Simulation summary

crystal; functional; shortest bond from adsorbate C to surface Ru [Å]; longest C-H bond length within the adsorbate [Å]; longest C-C bond length within the adsorbate [Å]
CH2CCH adsorbate on Ru(10-11); rev-vdW-DF2; 2.05; 1.14; 1.44